## (CH₃)₂NNH₂(ads) → N(CH₃)₂(ads) + NH₂(ads) on O-covered Ru(0001), initial O coverage 9.8 atoms nm⁻², cell cross-section 1.02 nm^2
harmonic transition-state theory on RPBE//rev-vdW-DF2 results
remark: any barrier to entering the layer is left out; may be too fast, as any rise to the separated fragments isn't counted
decadic logarithm of the reactive sticking coefficient at 300 °C in the absence of blocking by the layer: -7.3